Computed values

We ran HSE06 on the point defect Li_W in 2H-WS2 in P6_3/mmc, no. 194 (remark: a less sure level) and found that its ZPL for capture of a valence-band hole (initial charge state -2) is 1.00 eV, its Franck–Condon shift for hole capture at charge -2 is 0.04 eV, its luminescence band maximum for radiative capture of a hole by the defect with charge -2 is 0.96 eV and its emission FWHM at 300 K for hole capture in charge state -2 is 0.10 eV. When the point defect F_i in alpha-quartz GeO2 in P3_121, no. 152 is calculated with DD-RSH-CAM (remark: a lower state may be missing; this method missed its lab check on levels), the zero-phonon line for electron capture in charge state 0 is 4.64 eV, the lattice relaxation energy for electron capture by the 0 charge state is 2.38 eV, the luminescence band maximum for radiative capture of an electron by the defect with charge 0 is 2.26 eV and the emission linewidth at 300 K for electron capture by the 0 charge state is 0.98 eV. When I on Si's site in beta-MoSi2 in P6222 is calculated with DD-RSH-CAM (remark: an unsure finite-size correction; a charge may not be stable; this method missed its lab check on levels), the ZPL for capture of a valence-band hole (initial charge state +1) is 0.20 eV and the Franck–Condon shift for hole capture at charge +1 is 0.10 eV. When interstitial Ar in wurtzite GaN in P63mc is calculated with DD-RSH-CAM (remark: the carriers may be the host's own; a lower state may be missing; this method missed its lab check on levels), the ZPL for capture of a valence-band hole (initial charge state 0) is 1.82 eV, the Franck–Condon shift for hole capture at charge 0 is 0.92 eV, the avg. phonon energy (h⁺ capture at q = 0) is 61 meV, the Huang–Rhys factor (lower bound) for hole capture in the 0 charge state is 15.1, the classical barrier ΔE_b for non-radiative hole capture in the 0 charge state is 0.22 eV and the luminescence band maximum for radiative capture of a hole by the defect with charge 0 is 0.91 eV.